At the HSE level, MoCrLa2O8 (C2, #5) (remark: doubtful) shows a magnetic moment of 0.2 μB per atom.
According to r²SCAN+D3(BJ)+SOC, ReTiSSe3 (P3m1, #156) has a magnetic moment of 0.1 μB per atom.
At the mBEEF level, AuCrS2 (R-3m) (+1% biaxial strain in the (10-10) plane) shows a magnetic moment of 0.0 μB per atom.
At the PBEsol+SOC level, FeSc5Te6 (P-31m, #162) shows a magnetic moment of 0.2 μB per atom.
According to GGA-PBEsol, spinel V2MgO4 (Fd-3m, #227) (uniaxial strain ∥ [001]: -0.8%) (remark: not the ground state) has a magnetic moment of 0.5 μB per atom.
According to BLYP, Rh2Mn (C2/m, #12) (constrained to the MnPd2 lattice) has a magnetic moment of 1.1 μB per atom.
According to LDA (VWN), SnGaMn (I4mm, #107) has a magnetic moment of 0.0 μB per atom.
According to r²SCAN, AuCuSc10 (I4/mmm, #139) (remark: doubtful: two programs disagree under PBEsol) has a magnetic moment of 0.7 μB per atom.
According to HSE, TiTaCN (P-6m2, #187) has a magnetic moment of 0.2 μB per atom.
At the PBEsol+SOC level, Ce6IrO12 (R-3) shows a magnetic moment of 0.1 μB per atom.
At the r²SCAN level, HfMnO3 (R-3, #148) shows a magnetic moment of 0.0 μB per atom.
At the LDA+SOC level, Zn4Co2Mn (R-3m, #166) shows a magnetic moment of 0.6 μB per atom.